* diamond cubic Si in Fd-3m, Sn–N defect pair (Sn_Si–N_i), spin magnetic moments of 1 and 0 μB in charge states 0 and -1, respectively, metastable in charge state 0: HSE06 hybrid DFT (remark: such barriers missed their lab check, and real ones can be far lower) classical electron capture barrier at charge 0 from the configuration coordinate diagram 0.01 eV, Eb (Marcus), electron capture, q = 0 0.01 eV, hole capture barrier from Marcus theory (initial charge state -1) 0.77 eV
* beta-Ga2O3 in C2/m, N–vacancy defect pair (N_O–V_Ga), with the Ga site 4-coordinated by O (⟨d⟩ = 1.84 Å) and the O site 3-coordinated by Ga (⟨d⟩ = 1.87 Å), net spin moment 2 μ_B at q = 0, 1 μ_B at q = -1: r2SCAN meta-GGA (remark: one charge is never the lowest (negative U); such barriers missed their lab check, and real ones can be far lower) classical electron capture barrier at charge 0 from the configuration coordinate diagram 0.05 eV, Eb (Marcus), electron capture, q = 0 0.03 eV
* ZnGaInO4 in P2/m, Hf–O defect pair (Hf_In–O_i), with an ordered cation distribution, In sublattice site surrounded by 6 O at 2.19 Å on average, net spin moment 0 μB when the charge is +1 and 1 μB when it is 0, in a metastable geometry when it is +1: HSE06 hybrid DFT (remark: a lower electronic state was found; one charge is never the lowest (negative U); such barriers missed their lab check, and real ones can be far lower) classical barrier for hole capture at charge state 0 (configuration-coordinate diagram) 0.01 eV
* monoclinic HfO2 in P2_1/c, Sn–Li defect pair (Sn_Hf–Li_i), spin magnetic moments of 1 and 0 μB in charge states 0 and -1, respectively, metastable in charge state 0: DD-r2SCAN (remark: one charge is never the lowest (negative U); such barriers missed their lab check, and real ones can be far lower) classical electron capture barrier at charge 0 from the configuration coordinate diagram 0.19 eV, Eb (Marcus), electron capture, q = 0 0.14 eV
* ZrHfO4 in Pc, N interstitial defect (N_i), spin magnetic moments of 0 and 1 μB in charge states +5 and +4, respectively, metastable in charge state +5: HISS (remark: a lower electronic state was found; one charge is never the lowest (negative U); an unsure charge correction; a lower structure may be missing; the host also self-traps holes; such barriers missed their lab check, and real ones can be far lower) classical barrier for hole capture at charge state +4 (configuration-coordinate diagram) 0.24 eV, hole capture barrier from Marcus theory (initial charge state +4) 0.19 eV
* 2H-WSe2 in P6_3/mmc, Ti-for-W substitution (Ti_W), spin state with total moment 0 μB for defect charge 0 and 1 μB for defect charge -1: DD-r2SCAN (remark: the spin is unsure; from an extrapolated curve; such barriers missed their lab check, and real ones can be far lower) classical barrier for hole capture at charge state -1 (configuration-coordinate diagram) 0.92 eV
* 3C-SiC in F-43m, Zn-for-Si substitution (Zn_Si), spin state with total moment 1 μB for defect charge -1 and 0 μB for defect charge -2: DD-r2SCAN (remark: from an extrapolated curve; such barriers missed their lab check, and real ones can be far lower) classical barrier for hole capture at charge state -2 (configuration-coordinate diagram) 1.20 eV
* zincite (ZnO), P-for-O substitution (P_O), spin state with total moment 0 μB for defect charge +7 and 1 μB for defect charge +6: HSE06 hybrid DFT (remark: it has rearranged away from the named sites; the same atoms are lower as another defect; an unsure charge correction; one vibration describes it poorly; from an extrapolated curve; such barriers missed their lab check, and real ones can be far lower) classical electron capture barrier at charge +7 from the configuration coordinate diagram 0.61 eV, Eb (Marcus), electron capture, q = +7 0.22 eV, hole capture barrier from Marcus theory (initial charge state +6) 0.20 eV
* monoclinic ZrO2, Sb-for-Zr substitution (Sb_Zr), spin state with total moment 1 μB for defect charge 0 and 0 μB for defect charge -1: HSE06 hybrid DFT (remark: one charge is never the lowest (negative U); the host also self-traps holes; such barriers missed their lab check, and real ones can be far lower) classical barrier for hole capture at charge state -1 (configuration-coordinate diagram) 0.84 eV, hole capture barrier from Marcus theory (initial charge state -1) 0.59 eV
* cubic InP in F-43m, Ag-for-In substitution (Ag_In), spin state with total moment 1 μB for defect charge -1 and 0 μB for defect charge -2: r2SCAN meta-GGA (remark: such barriers missed their lab check, and real ones can be far lower) classical electron capture barrier at charge -1 from the configuration coordinate diagram 0.32 eV, Eb (Marcus), electron capture, q = -1 0.42 eV, hole capture barrier from Marcus theory (initial charge state -2) 0.48 eV
* zinc-blende GaAs, Rh-for-Ga substitution (Rh_Ga), spin state with total moment 2 μB for defect charge 0 and 3 μB for defect charge -1: DD-r2SCAN (remark: the spin is unsure; the carrier changes its orbital on the way; from an extrapolated curve; such barriers missed their lab check, and real ones can be far lower) classical barrier for hole capture at charge state -1 (configuration-coordinate diagram) 0.62 eV
* wurtzite GaN in P6_3mc, P–Ga defect pair (P_N–Ga_i), spin state with total moment 1 μB for defect charge +2 and 0 μB for defect charge +1: r2SCAN meta-GGA (remark: one charge is never the lowest (negative U); such barriers missed their lab check, and real ones can be far lower) classical electron capture barrier at charge +2 from the configuration coordinate diagram 0.04 eV, Eb (Marcus), electron capture, q = +2 0.02 eV, classical barrier for hole capture at charge state +1 (configuration-coordinate diagram) 0.12 eV, hole capture barrier from Marcus theory (initial charge state +1) 0.10 eV
* α-quartz SiO2 in P3221, Al on Si's site next to a vacancy of O, net spin 0 μB at charge +1 and 1 μB at charge 0, in a metastable form at charge +1: DD-r2SCAN (remark: it has rearranged away from the named sites; one charge is never the lowest (negative U); the carrier changes its orbital on the way; one vibration describes it poorly; such barriers missed their lab check, and real ones can be far lower) classical barrier for hole capture at charge state 0 (configuration-coordinate diagram) 0.85 eV, hole capture barrier from Marcus theory (initial charge state 0) 0.41 eV
* alpha-Al2O3, F–vacancy defect pair (F_O–V_O), spin state with total moment 0 μB for defect charge -1 and 1 μB for defect charge -2: HISS (remark: the same atoms are lower as another defect; such barriers missed their lab check, and real ones can be far lower) classical electron capture barrier at charge -1 from the configuration coordinate diagram 0.10 eV, Eb (Marcus), electron capture, q = -1 0.10 eV
* bixbyite In2O3 in Ia-3, indium–oxygen divacancy (V_In–V_O), indium site having 6 oxygen neighbours, mean distance 2.19 Å, excess of spin-up over spin-down worth 2 μB at charge +3 and 1 μB at charge +2: r2SCAN meta-GGA (remark: the same atoms are lower as another defect; one charge would lose its carrier to a band; the host also self-traps holes; such barriers missed their lab check, and real ones can be far lower) classical barrier for hole capture at charge state +2 (configuration-coordinate diagram) 0.34 eV
* cubic ZnTe, Sb-for-Zn substitution (Sb_Zn), spin state with total moment 0 μB for defect charge +1 and 1 μB for defect charge 0: r2SCAN meta-GGA (remark: one vibration describes it poorly; such barriers missed their lab check, and real ones can be far lower) classical electron capture barrier at charge +1 from the configuration coordinate diagram 0.00 eV, Eb (Marcus), electron capture, q = +1 0.00 eV
* β-Si3N4 in P6_3/m, B–vacancy defect pair (B_Si–V_N), nitrogen site having 3 silicon neighbours, mean distance 1.73 Å, excess of spin-up over spin-down worth 0 μB at charge +2 and 1 μB at charge +1: DD-r2SCAN (remark: one charge is never the lowest (negative U); from an extrapolated curve; such barriers missed their lab check, and real ones can be far lower) classical electron capture barrier at charge +2 from the configuration coordinate diagram 0.92 eV
* anatase TiO2 in I41/amd, vacancy of Ti, net spin 1 μB at charge -3 and 0 μB at charge -4: r2SCAN meta-GGA (remark: one charge is never the lowest (negative U); the host also self-traps holes; from an extrapolated curve; such barriers missed their lab check, and real ones can be far lower) classical barrier for hole capture at charge state -4 (configuration-coordinate diagram) 0.07 eV, hole capture barrier from Marcus theory (initial charge state -4) 0.10 eV
* BN in F-43m, Cr on B's site, net spin 2 μB at charge +1 and 3 μB at charge 0: HISS (remark: the carrier changes its orbital on the way; such barriers missed their lab check, and real ones can be far lower) classical barrier for hole capture at charge state 0 (configuration-coordinate diagram) 2.16 eV, hole capture barrier from Marcus theory (initial charge state 0) 1.74 eV
* B1 MgO, Ni-for-Mg substitution (Ni_Mg), spin state with total moment 0 μB for defect charge +2 and 1 μB for defect charge +1: DD-r2SCAN (remark: a lower electronic state was found; such barriers missed their lab check, and real ones can be far lower) classical barrier for hole capture at charge state +1 (configuration-coordinate diagram) 0.04 eV, hole capture barrier from Marcus theory (initial charge state +1) 0.04 eV
* rutile SnO2, O self-interstitial (O_i), spin state with total moment 1 μB for defect charge +1 and 0 μB for defect charge 0: HISS (remark: such barriers missed their lab check, and real ones can be far lower) classical electron capture barrier at charge +1 from the configuration coordinate diagram 0.07 eV, Eb (Marcus), electron capture, q = +1 0.08 eV, classical barrier for hole capture at charge state 0 (configuration-coordinate diagram) 0.00 eV, hole capture barrier from Marcus theory (initial charge state 0) 0.01 eV
* rhombohedral LaAlO3 in R-3c, Ni on Al's site, net spin 1 μB at charge 0 and 2 μB at charge -1: HISS (remark: from an extrapolated curve; such barriers missed their lab check, and real ones can be far lower) classical barrier for hole capture at charge state -1 (configuration-coordinate diagram) 0.06 eV
* rutile GeO2, Ru-for-Ge substitution (Ru_Ge), spin state with total moment 3 μB for defect charge +1 and 2 μB for defect charge 0: HSE06 hybrid DFT (remark: such barriers missed their lab check, and real ones can be far lower) classical electron capture barrier at charge +1 from the configuration coordinate diagram 1.61 eV, Eb (Marcus), electron capture, q = +1 1.65 eV, classical barrier for hole capture at charge state 0 (configuration-coordinate diagram) 0.01 eV, hole capture barrier from Marcus theory (initial charge state 0) 0.01 eV
* hexagonal La2O3, Cr-for-La substitution (Cr_La), spin state with total moment 1 μB for defect charge +2 and 2 μB for defect charge +1: HISS (remark: such barriers missed their lab check, and real ones can be far lower) classical electron capture barrier at charge +2 from the configuration coordinate diagram 1.87 eV, Eb (Marcus), electron capture, q = +2 1.81 eV